First-principles data

Q: What does DFT (r2SCAN) give for the 13 O atoms (those within 4 Å of the defect) at an O vacancy (charge +2; the missing O was bonded to 2 Ga and 1 Zn; nearest metals Ga at 2.3 Å, Zn at 2.6 Å, Ga at 3.0 Å, Ga at 3.4 Å and Zn at 3.4 Å) in amorphous InGaZnO4 (remark: not checked against measurements; a learned potential made the glass; without the cell's charged background, about 0.2 eV higher per unit of positive charge)?
A: The mean initial-state chemical shift in O 1s binding energy with respect to the same sites in the defect-free host is 0.01 eV.